First-principles data

When TiOsFeAl (F-43m) (ε_biax = +2.4% in the (001) plane) is calculated with DFT-PBEsol, the volume is 13.4 Å^3/atom.